Boltzmann equation in PET-MAD, on a structure that the potential relaxed and DFT didn't run on ZnAlAsSe (R3m), temperature: 300 finished: mean lattice thermal conductivity at 300 K by the Boltzmann equation in a learned potential = 19.25 W/(m K), lattice thermal conductivity in its best direction at 300 K by the Boltzmann equation in a learned potential = 20.06 W/(m K), lattice thermal conductivity in its worst direction at 300 K by the Boltzmann equation in a learned potential = 17.63 W/(m K), ratio of the best direction's lattice thermal conductivity to the worst's at 300 K by the Boltzmann equation in a learned potential = 1.14, mean lattice thermal conductivity with one isotope of each element at 300 K by the Boltzmann equation in a learned potential = 20.03 W/(m K), mean width of the phonons, as a share of their frequency, at 300 K by the Boltzmann equation in a learned potential = 0.69 %
DFT-r2SCAN run on ScWC2 (P63/mmc) finished: calculated band gap = 0.0 eV
r²SCAN+rVV10 run on YSiTe3 (R-3) finished: scattering efficiency of the strongest Raman line above 50 cm⁻¹ = 4047.6 10⁻⁹ per cm and steradian, scattering efficiency of all the Raman lines above 50 cm⁻¹, longitudinal ones aside = 11921.5 10⁻⁹ per cm and steradian, share of the strongest Raman line in the spectrum's area = 34 %, highest vibration at Γ, without the longitudinal shift = 506 cm⁻¹
r²SCAN+rVV10 run on CaSb2S4 (Pnma) finished: bulk modulus = 31 GPa
DFT-r2SCAN run on Ta2BeO6 (#136), (101) surface (remark: perhaps lowered by a distortion) finished: surface energy = 0.7 J/m²
r²SCAN+rVV10 run on CrSiS3 (#162) finished: energy of formation = -0.8 eV per atom
r²SCAN+rVV10 run on SiCH3 (#147) finished: energy of formation = -0.2 eV per atom
r²SCAN+DMFT at 600 K with a fixed double counting run on Co2TaLi (#225), double counting: fixed, bands: r2scan, kelvin: 600 finished: resistivity's change with a tenth of the assumed scattering rate = 88 %